| formula | symmetry | case | functional | hole mass (harmonic mean over directions) [m_e] |
|---|---|---|---|---|
| CAuClSe | Cmcm | -0.5% biaxial strain in the (010) plane | r2SCAN+rVV10 | 1.189 |
| RbPbI3 | R-3c | - | LDA | 0.245 |